formula & symmetry & functional & transverse sound velocity v$_t$ of the polycrystalline aggregate [km s⁻¹] & Debye characteristic temperature from elastic data [K] \\
\hline
monoclinic BaIn$_4$Sr$_3$Zn$_4$ & Pm & PET-OMAD-S (machine-learned potential) & 1.921 & 213.7 \\
Ba3SrSn2Te6 & Cm & DFT-r2SCAN & 1.839 & 178.5 \\